First-principles data

crystal & symmetry & case & method & remark & result \\
\hline
ZrPdGeSi & Pmn2$_1$, orthorhombic & - & DFT (r2SCAN) & - & near-Fermi-level density of states (DOS, window half-width ≈ 0.2 eV) 0.221 states/eV per atom; Hill-averaged shear modulus G$_H$ 34.67 GPa; Hill Young's modulus E$_H$ 92.28 GPa; VRH Poisson's ratio 0.331; longitudinal sound velocity v$_l$ (polycrystalline) 4.281 km/s; isotropic aggregate V$_S$ 2.152 km/s \\
Ga$_2$AlN$_2$As & Imm2, orthorhombic & - & DFT (r2SCAN) & - & V/N 14.3 Å³/atom \\
BaSrMgB$_2$O$_6$ & Cm, monoclinic & - & HSE06+BSE & - & index of refraction n at a wavelength of 589 nm accounting for electron-hole attraction 1.879 \\
Au2NiGa & P4/mmm & on the lattice of Ir2NiGa & PET-OMat-S (machine-learned potential) & - & min. optical phonon freq. at Γ (imag. as negative) -37.58 cm-1 \\
MgAgSe$_2$O$_6$ & C2/m, monoclinic & - & SevenNet-l3i5 (machine-learned potential) & - & Hill-averaged shear modulus G$_H$ 14.73 GPa; Hill Young's modulus E$_H$ 39.26 GPa; VRH Poisson's ratio 0.332; longitudinal sound velocity v$_l$ (polycrystalline) 3.799 km/s; isotropic aggregate V$_S$ 1.904 km/s; Debye temperature from elastic wave velocities 253.5 K \\
Cr-Ni compound CrNi$_4$ & I4/m, tetragonal & cell parameters taken from MoNi$_4$ & DFT (r2SCAN) & without LO-TO splitting & highest Γ-point phonon frequency 246 cm-1 \\
scandium indium gallium nitride Sc$_2$InGaN$_4$ & Cm, monoclinic & - & DFT (PBEsol) & - & calculated bandgap 1.40 eV \\
Y-Pd-Ga compound YPd$_2$Ga & P6$_3$/mmc, hexagonal & P = 9 GPa & hybrid DFT (HSE06) & - & calculated bandgap 0.00 eV \\
SbS & P-3m1 & +0.75% shear strain between [11-20] and [0001] & PET-OMat-S+D3(BJ) (machine-learned potential) & without LO-TO splitting & highest Γ-point phonon frequency 264 cm-1 \\
Li$_2$CdSiTe$_4$ & I$\bar{4}$2m, tetragonal & - & MS1 & - & E$_f$ -0.56 eV/atom \\
Sn$_3$GeS$_2$Se$_6$ & P3m1, trigonal & - & DFT (r2SCAN) & - & directional harmonic mean hole mass ⟨1/m$_h$*⟩⁻¹ 0.568 m_0 \\
HfTa$_3$CN$_3$ & Pm$\bar{3}$m, cubic & - & LDA (VWN) & - & near-Fermi-level density of states (DOS, window half-width ≈ 0.2 eV) 0.390 states/eV per atom \\